Relaxed structures from a DFT study of the reaction O-H* + SiH2(NMe2)2 → O-SiH2(NMe2)* + HNMe2 (first ligand exchange) on α-cristobalite SiO2(101) with 4.9 single silanols per nm²

They can include metastable forms, forms that only their symmetry keeps from distorting, and reference structures, such as a clean host or a free molecule. Many lattices were held, and may come from another functional. Learned potentials proposed many of the starting structures, and made any amorphous part.

A slab (4 C, 30 H, 2 N, 64 O and 33 Si atoms), relaxed in r2SCAN+rVV10 with the first 40 atoms held:
133
Lattice="12.8567 0 0 -2.0524 12.6918 0 0 0 27.5" pbc="T T F"
H 7.08 2.814 6
H 3.353 5.987 6
H -0.375 9.16 6
H 8.755 12.333 6
H 1.73 0.184 6.474
H 10.859 3.357 6.474
H 7.132 6.53 6.474
H 3.405 9.703 6.474
O 5.86 1.102 7.332
O 2.133 4.275 7.332
O 11.262 7.448 7.332
O 7.535 10.621 7.332
Si 6.589 2.542 7.355
Si 2.862 5.715 7.355
Si -0.866 8.888 7.355
Si 8.264 12.061 7.355
Si 2.254 0.295 7.843
O 9.267 0.518 7.773
Si 11.383 3.467 7.843
O 5.539 3.691 7.773
Si 7.656 6.64 7.843
O 1.812 6.864 7.773
Si 3.929 9.813 7.843
O 10.941 10.037 7.773
O 0 2.816 7.898
O 9.129 5.989 7.898
O 5.402 9.162 7.898
O 1.675 12.335 7.898
Si 5.232 0.017 8.345
O 2.383 1.84 8.29
Si 1.505 3.19 8.345
O 11.512 5.013 8.29
Si 10.634 6.363 8.345
O 7.785 8.186 8.29
Si 6.907 9.536 8.345
O 4.058 11.358 8.29
O 7.806 2.577 8.414
O 4.078 5.75 8.414
O 0.351 8.923 8.414
O 9.481 12.096 8.414
Si 9.106 1.72 8.854
O 10.409 2.674 8.865
Si 5.377 4.894 8.858
O 6.683 5.845 8.866
Si 1.646 8.065 8.851
O 2.955 9.014 8.868
Si 10.782 11.239 8.851
O -0.774 12.196 8.865
O 5.266 0.649 9.827
O 1.537 3.826 9.826
O 10.651 7.003 9.825
O 6.945 10.147 9.835
O 1.391 7.499 10.342
O 8.916 1.152 10.355
O 5.169 4.352 10.37
O 10.603 10.668 10.351
O 0.065 2.155 11.224
O 9.208 5.323 11.233
O 1.766 11.636 11.214
Si 4.601 0.366 11.264
Si 0.863 3.566 11.263
Si 9.986 6.747 11.268
O 5.462 8.496 11.266
Si 6.272 9.901 11.278
O 3.571 1.566 11.6
O -0.154 4.77 11.602
O 8.964 7.947 11.617
O 5.261 11.126 11.572
Si 9.379 1.353 11.894
Si 5.631 4.534 11.914
Si 1.907 7.664 11.866
Si 11.075 10.88 11.885
O 3.375 7.018 11.999
O 10.856 0.751 12.147
O 7.112 3.929 12.124
O -0.311 10.264 12.14
O 9.478 2.916 12.298
O 2.056 9.223 12.285
O -1.664 12.447 12.268
O 5.746 0.36 12.404
Si 12.405 1.127 12.372
O 2.019 3.555 12.396
Si 8.656 4.306 12.376
O 5.726 6.084 12.368
O 11.151 6.756 12.388
Si 4.882 7.463 12.381
O 7.424 9.898 12.415
Si 1.242 10.617 12.369
Si 3.339 2.687 12.748
O 8.34 0.548 12.837
O 4.603 3.693 12.843
Si -0.394 5.887 12.753
O 0.878 6.883 12.842
Si 8.776 9.072 12.774
O 10.011 10.115 12.825
Si 5.034 12.206 12.766
O -0.234 1.825 13.835
O 8.831 5.014 13.833
O 1.484 11.329 13.821
O 5.012 8.12 13.858
H 4.85 9.069 13.964
H 3.287 1.024 14.241
H 0.675 1.794 14.171
O 3.005 1.946 14.163
H 9.739 5.113 14.154
O -0.746 5.153 14.164
O 8.672 8.4 14.242
H 2.388 11.27 14.166
O 4.789 11.423 14.151
H -0.443 4.243 14.274
H 8.272 7.525 14.299
H 7.102 2.215 14.417
H 7.984 11.178 14.621
H 5.492 11.549 14.931
H 9.952 0.187 15.089
H 9.52 2.663 15.228
C 6.826 2.167 15.478
C 7.835 11.856 15.464
H 5.989 1.471 15.578
H 6.477 3.164 15.776
H 6.633 9.529 15.858
N 6.513 11.621 16.064
C 9.086 2.638 16.238
H 8.642 11.688 16.189
N 7.942 1.746 16.31
H 8.792 3.664 16.494
C 6.424 10.27 16.635
H 9.865 2.319 16.934
H 5.417 10.096 17.023
Si 8.005 0.249 17.102
H 7.146 10.12 17.448
H 4.599 12.516 17.525
H 8.951 0.365 18.243

A slab (4 C, 30 H, 2 N, 64 O and 33 Si atoms), relaxed in r2SCAN+rVV10 with the first 40 atoms held:
133
Lattice="12.8567 0 0 -2.0524 12.6918 0 0 0 27.5" pbc="T T F"
H 7.08 2.814 6
H 3.353 5.987 6
H -0.375 9.16 6
H 8.755 12.333 6
H 1.73 0.184 6.474
H 10.859 3.357 6.474
H 7.132 6.53 6.474
H 3.405 9.703 6.474
O 5.86 1.102 7.332
O 2.133 4.275 7.332
O 11.262 7.448 7.332
O 7.535 10.621 7.332
Si 6.589 2.542 7.355
Si 2.862 5.715 7.355
Si -0.866 8.888 7.355
Si 8.264 12.061 7.355
Si 2.254 0.295 7.843
O 9.267 0.518 7.773
Si 11.383 3.467 7.843
O 5.539 3.691 7.773
Si 7.656 6.64 7.843
O 1.812 6.864 7.773
Si 3.929 9.813 7.843
O 10.941 10.037 7.773
O 0 2.816 7.898
O 9.129 5.989 7.898
O 5.402 9.162 7.898
O 1.675 12.335 7.898
Si 5.232 0.017 8.345
O 2.383 1.84 8.29
Si 1.505 3.19 8.345
O 11.512 5.013 8.29
Si 10.634 6.363 8.345
O 7.785 8.186 8.29
Si 6.907 9.536 8.345
O 4.058 11.358 8.29
O 7.806 2.577 8.414
O 4.078 5.75 8.414
O 0.351 8.923 8.414
O 9.481 12.096 8.414
Si 9.107 1.721 8.851
O 10.409 2.676 8.864
Si 5.377 4.89 8.851
O 6.679 5.847 8.865
Si 1.65 8.065 8.854
O 2.954 9.019 8.866
Si 10.782 11.238 8.855
O -0.774 12.196 8.866
O 5.253 0.665 9.818
O 1.528 3.83 9.825
O 10.667 7.019 9.816
O 6.892 10.165 9.834
O 5.18 4.291 10.339
O 8.927 1.159 10.354
O 1.444 7.487 10.35
O 10.6 10.67 10.359
O 0.07 2.172 11.248
O 9.172 5.362 11.189
Si 9.97 6.773 11.243
O 1.743 11.686 11.231
Si 4.577 0.416 11.255
Si 0.857 3.59 11.266
O 5.434 8.552 11.314
Si 6.23 9.964 11.294
O 3.545 1.621 11.572
O -0.166 4.797 11.592
O 8.957 7.984 11.57
O 5.245 11.197 11.631
Si 9.389 1.394 11.888
Si 5.648 4.522 11.872
Si 1.916 7.693 11.888
Si 11.065 10.879 11.899
O 7.127 3.923 12.127
O 3.377 7.06 12.127
O 10.853 0.777 12.167
O 5.764 6.091 12.211
O -0.317 10.286 12.165
O 9.518 2.966 12.254
Si 8.667 4.336 12.344
O 2.044 9.259 12.259
O -1.69 12.446 12.283
O 5.727 0.457 12.384
Si 12.404 1.141 12.391
O 2.013 3.608 12.4
O 11.117 6.773 12.384
Si 4.917 7.457 12.4
O 7.422 9.973 12.394
Si 1.239 10.651 12.381
Si 3.334 2.731 12.735
Si -0.413 5.916 12.739
Si 8.733 9.091 12.732
O 8.33 0.64 12.841
O 4.607 3.729 12.829
O 0.849 6.92 12.835
O 10.008 10.085 12.837
Si 5.009 12.315 12.794
O 8.892 5.065 13.791
O 1.499 11.344 13.836
O -0.222 1.83 13.856
O 5.092 8.025 13.907
O 3.001 1.986 14.147
H 9.802 5.032 14.124
O -0.778 5.181 14.149
O 8.405 8.347 14.146
H 0.69 1.799 14.182
H 8.674 7.423 14.227
H 5.996 8.208 14.194
H 2.404 11.273 14.179
O 4.715 11.659 14.226
H 3.338 1.086 14.254
H -0.414 4.299 14.294
H 7.243 2.34 14.399
H 7.973 11.155 14.705
H 5.435 11.697 14.959
H 10.001 0.193 15.055
H 9.72 2.663 15.123
C 7.002 2.361 15.47
C 7.857 11.894 15.503
H 6.125 1.727 15.627
H 6.731 3.392 15.731
H 6.574 9.646 16.019
C 9.314 2.707 16.146
N 6.539 11.744 16.132
H 8.674 11.751 16.224
N 8.115 1.902 16.286
H 9.101 3.759 16.374
H 10.092 2.358 16.83
C 6.397 10.429 16.763
Si 8.11 0.429 17.125
H 5.385 10.308 17.155
H 6.743 0.095 17.585
H 7.116 10.281 17.581
H 9.075 0.539 18.252

A slab (4 C, 30 H, 2 N, 64 O and 33 Si atoms), relaxed in r2SCAN+rVV10 with the first 40 atoms held:
133
Lattice="12.8567 0 0 -2.0524 12.6918 0 0 0 27.5" pbc="T T F"
H 7.08 2.814 6
H 3.353 5.987 6
H -0.375 9.16 6
H 8.755 12.333 6
H 1.73 0.184 6.474
H 10.859 3.357 6.474
H 7.132 6.53 6.474
H 3.405 9.703 6.474
O 5.86 1.102 7.332
O 2.133 4.275 7.332
O 11.262 7.448 7.332
O 7.535 10.621 7.332
Si 6.589 2.542 7.355
Si 2.862 5.715 7.355
Si -0.866 8.888 7.355
Si 8.264 12.061 7.355
Si 2.254 0.295 7.843
O 9.267 0.518 7.773
Si 11.383 3.467 7.843
O 5.539 3.691 7.773
Si 7.656 6.64 7.843
O 1.812 6.864 7.773
Si 3.929 9.813 7.843
O 10.941 10.037 7.773
O 0 2.816 7.898
O 9.129 5.989 7.898
O 5.402 9.162 7.898
O 1.675 12.335 7.898
Si 5.232 0.017 8.345
O 2.383 1.84 8.29
Si 1.505 3.19 8.345
O 11.512 5.013 8.29
Si 10.634 6.363 8.345
O 7.785 8.186 8.29
Si 6.907 9.536 8.345
O 4.058 11.358 8.29
O 7.806 2.577 8.414
O 4.078 5.75 8.414
O 0.351 8.923 8.414
O 9.481 12.096 8.414
Si 9.107 1.722 8.851
O 10.409 2.677 8.865
Si 5.378 4.891 8.852
O 6.68 5.848 8.865
Si 1.65 8.064 8.854
O 2.954 9.019 8.866
Si 10.782 11.238 8.855
O -0.774 12.196 8.866
O 5.251 0.664 9.818
O 1.527 3.828 9.826
O 10.664 7.016 9.818
O 6.896 10.162 9.835
O 5.185 4.293 10.341
O 1.44 7.485 10.348
O 8.925 1.161 10.355
O 10.601 10.669 10.359
O 0.057 2.179 11.25
O 9.164 5.369 11.2
Si 9.968 6.777 11.246
O 1.733 11.691 11.231
Si 4.572 0.418 11.254
Si 0.852 3.592 11.266
O 5.434 8.558 11.32
Si 6.231 9.968 11.295
O 3.544 1.628 11.57
O -0.166 4.803 11.59
O 8.959 7.992 11.571
O 5.251 11.205 11.624
Si 9.384 1.398 11.889
Si 5.648 4.526 11.876
Si 1.914 7.694 11.884
Si 11.064 10.884 11.899
O 7.124 3.925 12.141
O 3.375 7.058 12.119
O 10.846 0.776 12.171
O 5.765 6.097 12.213
O -0.32 10.288 12.17
O 9.518 2.97 12.254
O 2.045 9.26 12.25
O -1.691 12.452 12.276
O 5.718 0.453 12.387
Si 12.397 1.143 12.391
O 2.005 3.605 12.403
Si 8.665 4.338 12.353
O 11.115 6.776 12.387
Si 4.912 7.46 12.401
O 7.421 9.977 12.399
Si 1.237 10.651 12.38
Si 3.332 2.735 12.735
Si -0.413 5.92 12.739
Si 8.735 9.097 12.735
O 8.319 0.652 12.842
O 4.601 3.737 12.829
O 0.849 6.925 12.835
O 10.006 10.096 12.84
Si 5.005 12.318 12.791
O 8.894 5.058 13.803
O 1.503 11.337 13.837
O -0.228 1.826 13.858
O 5.068 8.025 13.91
O 3.005 1.988 14.147
H 9.807 5.029 14.129
O 8.415 8.352 14.149
H 0.683 1.794 14.185
O -0.775 5.186 14.15
H 8.676 7.425 14.226
H 5.964 8.227 14.208
H 2.408 11.263 14.177
O 4.719 11.653 14.22
H 3.353 1.093 14.257
H -0.406 4.306 14.296
H 7.061 2.281 14.487
H 8.034 11.351 14.625
H 5.455 11.674 14.94
H 9.942 0.351 15.104
H 9.507 2.727 15.275
C 7.871 12.017 15.478
C 6.8 2.246 15.554
H 5.965 1.551 15.673
H 6.459 3.248 15.846
H 6.809 9.652 15.889
N 6.571 11.73 16.098
H 8.701 11.881 16.185
C 9.069 2.723 16.286
N 7.926 1.833 16.375
H 8.774 3.753 16.521
C 6.538 10.377 16.663
H 9.846 2.418 16.991
H 5.534 10.144 17.024
Si 8.018 0.324 17.145
H 7.251 10.256 17.492
H 4.617 12.559 17.551
H 8.946 0.453 18.301

A slab (4 C, 30 H, 2 N, 64 O and 33 Si atoms), relaxed in r2SCAN+rVV10 with the first 40 atoms held:
133
Lattice="12.8567 0 0 -2.0524 12.6918 0 0 0 27.5" pbc="T T F"
H 7.08 2.814 6
H 3.353 5.987 6
H -0.375 9.16 6
H 8.755 12.333 6
H 1.73 0.184 6.474
H 10.859 3.357 6.474
H 7.132 6.53 6.474
H 3.405 9.703 6.474
O 5.86 1.102 7.332
O 2.133 4.275 7.332
O 11.262 7.448 7.332
O 7.535 10.621 7.332
Si 6.589 2.542 7.355
Si 2.862 5.715 7.355
Si -0.866 8.888 7.355
Si 8.264 12.061 7.355
Si 2.254 0.294 7.843
O 9.266 0.518 7.774
Si 11.383 3.467 7.843
O 5.539 3.691 7.774
Si 7.656 6.64 7.843
O 1.812 6.864 7.774
Si 3.929 9.813 7.843
O 10.942 10.037 7.774
O 0 2.816 7.898
O 9.129 5.989 7.898
O 5.402 9.162 7.898
O 1.675 12.335 7.898
Si 5.232 0.017 8.345
O 2.383 1.84 8.29
Si 1.505 3.19 8.345
O 11.512 5.013 8.29
Si 10.634 6.363 8.345
O 7.785 8.186 8.29
Si 6.907 9.536 8.345
O 4.058 11.358 8.29
O 7.806 2.577 8.414
O 4.078 5.75 8.414
O 0.351 8.923 8.414
O 9.48 12.096 8.414
Si 10.777 11.242 8.841
Si 9.107 1.718 8.852
O 10.408 2.676 8.865
Si 5.377 4.891 8.856
O 6.681 5.846 8.867
Si 1.651 8.067 8.854
O 2.955 9.02 8.868
O -0.771 12.19 8.868
O 5.278 0.63 9.836
O 1.553 3.838 9.82
O 10.633 6.99 9.837
O 6.931 10.165 9.83
O 8.933 1.121 10.342
O 10.536 10.667 10.326
O 5.171 4.32 10.355
O 1.448 7.512 10.361
O 0.108 2.138 11.195
O 5.488 8.484 11.244
Si 4.648 0.379 11.296
Si 0.886 3.556 11.254
O 9.188 5.344 11.287
Si 9.985 6.752 11.297
Si 6.273 9.904 11.276
O 1.803 11.658 11.291
O 3.617 1.585 11.61
O -0.148 4.747 11.597
O 5.253 11.107 11.623
O 8.996 7.967 11.676
Si 11.079 10.87 11.831
Si 9.424 1.343 11.871
Si 5.661 4.503 11.89
Si 1.931 7.688 11.897
O -0.317 10.204 11.972
O 10.902 0.734 12.114
O 7.128 3.869 12.1
O 3.407 7.075 12.108
O 9.537 2.913 12.222
O -1.614 12.428 12.23
Si 12.449 1.107 12.343
O 5.779 6.066 12.289
O 5.804 0.398 12.424
O 2.036 3.559 12.392
Si 8.665 4.264 12.385
O 11.172 6.736 12.402
Si 4.951 7.448 12.374
O 2.024 9.234 12.357
O 7.425 9.904 12.408
Si 1.194 10.625 12.377
Si -0.369 5.866 12.744
O 8.387 0.566 12.83
Si 3.362 2.701 12.753
O 4.614 3.72 12.849
O 0.902 6.863 12.84
Si 8.778 9.114 12.806
O 10.04 10.132 12.823
Si 5.084 12.233 12.785
O -0.168 1.804 13.803
O 5.117 8.14 13.846
O 1.298 11.356 13.822
O 8.809 4.86 13.886
H 0.75 1.78 14.114
O 3.012 1.958 14.164
H -0.427 4.206 14.244
O -0.664 5.141 14.176
H 9.703 5.053 14.193
H 6.009 8.126 14.22
H -0.822 8.685 14.217
H 4.798 10.577 14.235
O 4.946 11.53 14.237
H 3.356 1.059 14.264
O 8.549 8.498 14.28
H 1.067 10.802 14.613
H 9.276 8.587 14.945
H 1.297 7.968 15.19
H -1.559 10.89 15.21
Si -1.049 9.517 15.41
H 11.258 6.787 15.764
H 2.535 9.042 15.864
C 1.522 8.649 16.014
N 0.554 9.747 16.041
N 10.547 8.705 16.285
H 9.697 6.802 16.603
C 10.686 7.274 16.558
H 1.518 8.076 16.951
H 9.703 10.461 17.079
C 0.791 10.677 17.141
H 1.798 11.103 17.066
H 0.071 11.499 17.1
C 9.801 9.402 17.329
H 8.793 8.979 17.414
H 11.195 7.087 17.514
H 0.705 10.187 18.121
H 10.286 9.315 18.312

A slab (2 C, 23 H, 1 N, 64 O and 33 Si atoms), relaxed in r2SCAN+rVV10 with the first 40 atoms held:
123
Lattice="12.8567 0 0 -2.0524 12.6918 0 0 0 27.5" pbc="T T F"
H 7.08 2.814 6
H 3.353 5.987 6
H -0.375 9.16 6
H 8.755 12.333 6
H 1.73 0.184 6.474
H 10.859 3.357 6.474
H 7.132 6.53 6.474
H 3.405 9.703 6.474
O 5.86 1.102 7.332
O 2.133 4.275 7.332
O 11.262 7.448 7.332
O 7.535 10.621 7.332
Si 6.589 2.542 7.355
Si 2.862 5.715 7.355
Si -0.866 8.888 7.355
Si 8.264 12.061 7.355
Si 2.254 0.295 7.843
O 9.267 0.518 7.773
Si 11.383 3.467 7.843
O 5.539 3.691 7.773
Si 7.656 6.64 7.843
O 1.812 6.864 7.773
Si 3.929 9.813 7.843
O 10.941 10.037 7.773
O 0 2.816 7.898
O 9.129 5.989 7.898
O 5.402 9.162 7.898
O 1.675 12.335 7.898
Si 5.232 0.017 8.345
O 2.383 1.84 8.29
Si 1.505 3.19 8.345
O 11.512 5.013 8.29
Si 10.634 6.363 8.345
O 7.785 8.186 8.29
Si 6.907 9.536 8.345
O 4.058 11.358 8.29
O 7.806 2.577 8.414
O 4.078 5.75 8.414
O 0.351 8.923 8.414
O 9.481 12.096 8.414
Si 9.108 1.721 8.85
Si 10.776 11.237 8.849
O 10.409 2.678 8.865
Si 5.38 4.892 8.85
O 6.68 5.851 8.865
Si 1.649 8.064 8.853
O 2.953 9.021 8.869
O -0.772 12.188 8.869
O 5.248 0.646 9.826
O 1.553 3.818 9.832
O 10.681 7.013 9.818
O 6.886 10.174 9.836
O 5.207 4.3 10.342
O 1.445 7.482 10.347
O 10.532 10.656 10.335
O 8.941 1.149 10.352
O 0.149 2.106 11.233
O 9.223 5.328 11.197
Si 4.611 0.419 11.287
Si 0.906 3.539 11.279
Si 10.012 6.742 11.253
O 5.485 8.53 11.318
Si 6.281 9.939 11.315
O 1.792 11.683 11.312
O 3.591 1.624 11.612
O -0.14 4.726 11.615
O 8.988 7.935 11.601
O 5.283 11.141 11.735
Si 11.081 10.815 11.849
Si 9.456 1.373 11.872
Si 5.7 4.52 11.869
Si 1.944 7.654 11.878
O -0.302 10.168 11.954
O 10.918 0.739 12.115
O 7.173 3.9 12.119
O 3.417 7.031 12.074
O 9.581 2.94 12.246
O 5.822 6.087 12.23
Si 8.716 4.299 12.347
O 2.058 9.213 12.294
Si 1.209 10.586 12.348
O -1.629 12.369 12.265
O 5.807 0.49 12.369
Si 12.474 1.072 12.369
O 2.044 3.564 12.43
O 11.171 6.733 12.382
Si 4.946 7.437 12.394
O 7.487 9.946 12.393
Si -0.37 5.863 12.745
O 8.402 0.63 12.843
Si 3.392 2.733 12.784
O 4.656 3.748 12.829
O 0.904 6.857 12.833
Si 8.782 9.053 12.758
O 10.074 10.026 12.841
Si 5.067 12.34 12.798
O -0.152 1.749 13.837
O 8.931 5.003 13.807
O 1.32 11.275 13.816
O 5.051 8.021 13.901
H 9.841 4.978 14.14
H 0.747 1.67 14.188
O 3.139 2.037 14.22
O -0.73 5.154 14.169
H 8.684 7.385 14.241
H 5.932 8.227 14.237
O 8.463 8.323 14.176
H -0.365 4.273 14.319
O 4.814 11.785 14.289
H 6.732 1.965 14.537
H 3.86 1.47 14.597
H 1.357 10.697 14.582
H 5.57 2.998 15.367
C 6.174 2.092 15.468
N 5.294 0.937 15.707
Si 4.052 12.081 15.695
H 3.031 11.048 15.975
H 6.891 2.244 16.289
H 3.896 2.033 16.837
H 5.084 12.047 16.763
C 4.513 1.135 16.938
H 3.847 0.285 17.102
H 5.152 1.259 17.825
